First-principles data

1. an O vacancy with added 2 H near the interface of amorphous HfO2 on amorphous SiO2, 5.5 Å into the amorphous SiO2 from interface 1: r2SCAN (remark: one site in one model; a metastable level in HSE06; the passivant doesn't stay bonded at the defect; its depth differs with its charge; the same calculation in HSE06 missed its lab check) thermodynamic charge-state transition energy (+4/+3) measured from the valence band top of amorphous HfO2 1.34 eV, thermodynamic charge-state transition energy (+2/+1) measured from the valence band top of amorphous HfO2 4.15 eV
2. oxygen vacancy near the a-HfO2/a-Al2O3 interface, 0.1 Å deep in the a-Al2O3 layer measured from interface 1, bonded to 1 Al and 2 Hf: TASK (remark: one site in one model; the defect moves or rebonds away from this site; a lower structure may be missing; the same calculation in HSE06 missed its lab check) thermodynamic charge-state transition energy (+2/-1) measured from the valence band top of amorphous HfO2 4.59 eV